Simulation summary

Mg and Ta co-doped wurtzite GaN (8.33% and 4.17% of cation sites, respectively) (fully relaxed, single Ga42Mg4Ta2N48 SQS) was studied in HSE06 (remark: the same calculation in r2SCAN+rVV10 missed its lab check), where its ion-clamped dielectric constant perpendicular to c equals 5.13 and its high-frequency relative permittivity ε_∞ along c equals 5.28.
Within PBE0-D3(BJ)/SMD//B3LYP-D4, the aqueous-phase reaction of HF with the cyclic silicon nitride cluster Si(OH)2NH(SiH2NH)3 that breaks the Si–N bond of Si(OH)2-NH (1 M etchant, 3 more waters treated explicitly, associative channel, distinct from the lowest-lying path found) (remark: this method missed its lab check; ωB97M-V's Si-N barriers are far below those from measured etch rates) is found to have an activation free energy at 25 °C (largest rise from the reactants or any earlier minimum) of 57.3 kJ mol⁻¹.
the gas-phase dissociation GeMeBr3 → GeMeBr2 + Br was studied in B2GP-PLYP-D3(BJ)//ωB97X-D3(BJ) (remark: not checked against measurements), where its bond dissociation energy at 0 K equals 3.36 eV.
An O atom (bonded to 1 In, 2 Ga and 1 Zn; 3.04 Å from the defect) at interstitial H (charge -1; as a hydroxyl; nearest metals Zn at 2.5 Å, Zn at 2.6 Å, In at 2.6 Å, In at 2.8 Å and Ga at 2.9 Å) in glassy InGaZnO4 was studied in LAK on r2SCAN geometries (remark: such values missed their lab check; a learned potential made the glass; metals trap two of the electrons, and in HSE06 such forms are almost never as stable as charge +1; includes a lasting rearrangement of the glass), where its C_Q(¹⁷O) equals 2.76 MHz.
Within PBEsol ΔSCF on r2SCAN+rVV10 geometries, a Hf atom (in Cl3Hf; bonded to 3 Cl, and to 2 O of the surface) of the adsorbed product of the step HfCl4 → HfCl3* + Cl* on clean m-HfO2(-111) (coverage = 0.76/nm2) (remark: its lab check passed, but had no case like this; its calibration, in a metal, may not carry over; the product may have lower forms; less sure for a transition metal in a compound) is found to have a binding energy E_b of the hafnium 4f7/2 level with respect to the vacuum level of the surface without adsorbates (calibrated to one measured line) of 21.85 eV.
A pair made of a Ge substitutional on Si and a Si vacancy in β-silicon nitride (P63/m, hexagonal) (charge -1, spin 1/2, about C1 symmetry, nucleus: Si with 4 N at 1.69 to 1.74 Å, 1.69 Å from the atom with the most spin) was studied in DD-PBE0 on HSE06 geometries (remark: the isotropic part lacks core polarization), where its ²⁹Si Fermi contact term equals 24.2 MHz and its axial spin-dipolar term b of the ²⁹Si A-tensor (A∥ = a_iso + 2b) equals -2.59 MHz.
oxygen vacancy in amorphous In–Ga–Zn–O (In:Ga:Zn = 1:2:1) (O site adjacent to 3 × Ga, average of 3 such sites) was studied in HSE06 (remark: a learned potential made the glass; not checked against measurements), where its minimum activation energy for a single vacancy jump, charge state +2 equals 0.58 eV.
An O atom (bonded to 1 In and 2 Ga; 2.94 Å from the defect) at an O vacancy (charge +2; the missing O was bonded to 3 Ga; nearest metals Ga at 1.8 Å, Ga at 2.1 Å, Ga at 2.3 Å, In at 2.8 Å and Ga at 3.3 Å) in amorphous In-Ga-Zn oxide (In:Ga:Zn = 1:4:1) was studied in HSE06 on r2SCAN geometries (remark: such values missed their lab check; a learned potential made the glass; includes a lasting rearrangement of the glass), where its C_Q(¹⁷O) equals 6.19 MHz.
the gas-phase reaction PCl2(NCO) → PCl2 + NCO was studied in a collision-limit estimate on ωB97M-V//PBE0-D3(BJ) (remark: not checked against measurements), where its upper-limit estimate of log10(k_∞ / s⁻¹) at T = 200 °C equals -20.3, its upper-limit estimate of log10(k_∞ / s⁻¹) at T = 300 °C equals -13.6 and its upper-limit estimate of log10(k_∞ / s⁻¹) at T = 400 °C equals -8.9.
the aqueous conversion of [CdF(OH)(H2O)3] (distorted trigonal bipyramidal, singlet) to [CdF(OH)(H2O)] (T-shaped, singlet) (liquid water as the balancing species) was studied in ωB97M-V/SMD//B3LYP-D4 with no outer waters (remark: not checked against measurements; a structure keeps a stray imaginary mode), where its change in standard Gibbs free energy at 25 °C equals 12.5 kJ mol⁻¹.
The reaction Ga* + F* + Hacac(g) → Ga(acac)* + HF(g) at a top Ga atom (originally bonded to 5 F) on five-coordinate site of GaF3(01-12) (2.01 nm² slab cell) was studied in ωB97M-V//r2SCAN+rVV10 (remark: not checked against measurements), where its reaction energy of the ligand's uptake equals -1.33 eV.
Within PBE0-D3(BJ)//ωB97X-D3(BJ), the gas-phase dissociation BH2(NEtMe) → BH(NEtMe) + H (remark: not checked against measurements) is found to have a bond dissociation energy at 0 K of 4.34 eV.
Within ωB97M-V//ωB97X-D3(BJ), the gas-phase dissociative electron attachment e⁻ + SbH2(NHMe) → SbH2⁻ + NHMe (remark: not checked against measurements) is found to have a thermodynamic energy threshold E_thr at 0 K of 0.96 eV.
Within r2SCAN on r2SCAN+rVV10 geometries, one H2O molecule in normal-density amorphous SiO2 generated by bond switching (at the limiting aperture of a single model cell, centered 2.47 Å from the closest atom of the undeformed glass, with a nearest contact of 1.75 Å from diffusant H to network O) (remark: not checked against measurements; the glass is a bond-switching model; a lower path may be missing) is found to have an E_a for permeation (highest transition state on the easiest route through the glass vs. the free gas) of 0.07 eV and an E_a for diffusion (highest transition state on the easiest route through the glass vs. the most stable site) of 0.42 eV.
gaseous RhF3⁺ (doublet, cation of: rhodium trifluoride) was studied in ωB97X-D3(BJ) (remark: a ground state's spin is unsure), where its mode 1 harmonic frequency (6 modes sorted low to high) equals 137 1/cm, its mode 2 harmonic frequency (6 modes sorted low to high) equals 172 1/cm, its mode 3 harmonic frequency (6 modes sorted low to high) equals 178 1/cm, its mode 4 harmonic frequency (6 modes sorted low to high) equals 764 1/cm, its mode 5 harmonic frequency (6 modes sorted low to high) equals 792 1/cm and its mode 6 harmonic frequency (6 modes sorted low to high) equals 792 1/cm.
wurtzite AlN with 33.3% Yb on the cation sublattice (cell relaxed to zero stress, single Al32Yb16N48 SQS, lowest-energy polarization inversion path found with no imposed uniformity, 48 f.u.) was studied in r2SCAN (remark: not checked against measurements), where its energy barrier to polarisation reversal, ΔE_b equals 44.1 meV per formula unit.
Within PBEsol + non-self-consistent spin-orbit coupling on rescaled r2SCAN geometries, a free-standing 0.64 nm thick (0001) film of Ru (P63/mmc) (3 atomic layers, 300 K, current along [11-20]) (remark: not checked against measurements) is found to have a ballistic conductance per unit width of 13.6 G₀/nm, a conductance per unit cross-section in the ballistic limit of 1.66 ×10¹⁵ S/m², a ballistic conductance per unit area relative to bulk of 1.14 and a σ/σ_bulk (same constant τ) of 0.982.
gaseous In2(C7H17N2O)2(Me)4 in the saturated vapor over solid In2(C7H17N2O)2(Me)4 (C7H17N2O has SMILES CN(C)CC([O-])CN(C)C) (molecular crystal, space group P-1, 1 formula unit per primitive cell, an ordered model of a disordered crystal) was studied in r2SCAN+rVV10//rev-vdW-DF2 (remark: the same calculation in rev-vdW-DF2 missed its lab check on differences between like compounds; melting and decomposition are ignored; a very soft mode may overstate the entropy and pressure), where its mole fraction at the temperature giving a vapor pressure of 1 Torr equals 0.98.
the first transition state in the aqueous oxidation of the Si-H bond of Si(OH)-H on an edge of a ten-atom cage cut from silicon and capped with H, as on a (100) face (a cluster model of silicon) by HO2⁻ (3 further explicit waters, etchant at 1 mol/L, multistep oxidation; at this point: Si-O forms) was studied in B3LYP-D4/C-PCM, where its r(Si–H_leaving) equals 1.520 Å, its unsigned wavenumber of the imaginary mode equals 116 1/cm, its d(Si–O) of the forming bond equals 2.319 Å and its angle between the forming bond and the leaving-group bond equals 173 deg.
Within PBEsol, a Mo interstitial defect in cubic diamond (carbon) (charge state q = 0) (remark: from a small supercell, whose images affect the defect strongly) is found to have a minimum principal value of the onsite force-constant tensor Φ_ii of the molybdenum atom of 57.7 eV/Å², an intermediate principal on-site spring constant k_mid of molybdenum of 65.8 eV/Å² and an on-site force constant of Mo along the stiffest direction of 76.0 eV/Å².
a free-standing (100) film of 8 cation layers cut from tetragonal (P42/nmc) ZrO2 (indexed on a 3.6 × 3.6 × 5.2 Å cell, at +1.5% biaxial strain, bare) was studied in PBEsol on r2SCAN+rVV10 geometries (remark: not checked against measurements), where its ΔE_bulk of the parent crystal at the same strain vs. the strain-free m-phase (P21/c) equals 98.0 meV per cation.
Within B2GP-PLYP-D3(BJ)//ωB97X-D3(BJ), the gas-phase dissociative ionization e⁻ + ReO3H → ReO3⁺ + H + 2 e⁻ (remark: not checked against measurements) is found to have a thermodynamic energy threshold E_thr at 0 K of 13.69 eV.
Within transition-state theory with Eckart tunneling on ωB97M-V//ωB97X-D3(BJ), the gas-phase oxidative addition MoHCp(CO)2 + NH3 → MoH2(NH2)Cp(CO)2 (remark: this method missed its lab check on rates; may be far slower at low pressure; the pair may be trapped as a complex) is found to have a log₁₀[k_∞(100 °C)/(cm³ molec⁻¹ s⁻¹)] of -17.9, a log₁₀[k_∞(200 °C)/(cm³ molec⁻¹ s⁻¹)] of -17.1, a log₁₀[k_∞(300 °C)/(cm³ molec⁻¹ s⁻¹)] of -16.4 and a log₁₀[k_∞(400 °C)/(cm³ molec⁻¹ s⁻¹)] of -15.9.
gaseous CuH(hfac) (name: (hexafluoroacetylacetonato)hydridocopper) was studied in ωB97M-V//ωB97X-D3(BJ), where its Cu 3d component of the MO hosting the attached electron after geometry relaxation of the anion equals 56 %, its Cu 4s component of the MO hosting the attached electron after geometry relaxation of the anion equals 24 %, its H 1s component of the MO hosting the attached electron after geometry relaxation of the anion equals 13 %, its O 2p component of the MO hosting the attached electron after geometry relaxation of the anion equals 4 % and its root-mean-square (RMS) radius of the orbital occupied by the extra electron in the geometry-optimized anion equals 1.4 Å.